Calculated properties

[PBE+D3(BJ)] WTiS2Se2 (space group P-6m2): density of states within about 0.2 eV of the Fermi energy = 0.211 states/eV per atom
[GGA-PBEsol] NaLiNb2Se6 (space group R3): formation enthalpy = -0.8 eV per atom